Calculated properties

Within harmonic transition-state theory on optB88-vdW//rev-vdW-DF2, formation of cyclo[C(CH2CH3)CH2CH2CH2CH2]* and H* from cyclo[CH(CH2CH3)CH2CH2CH2CH2]* on the Ir(100) facet (remark: the same calculation in rev-vdW-DF2 missed its lab check on barriers) is found to have a log10 of the forward rate constant in s⁻¹ (200 °C) of 5.6, a log10 of the forward rate constant in s⁻¹ (300 °C) of 6.9, a log10 of the forward rate constant in s⁻¹ (400 °C) of 7.7, a log10 of the backward rate constant in s⁻¹ (300 °C, per site at unit coverages) of 6.0 and a log10 of the reaction probability per collision from the gas (300 °C) of -0.8.